Computed values

compound & symmetry & theory & atomic volume [Å^3/atom] \\
\hline
Al₁₆Eu₆Pd₇ & Fm-3m, cubic & PBE+U & 19.2 \\
CSi9 & R3m & PBE & 18.5 \\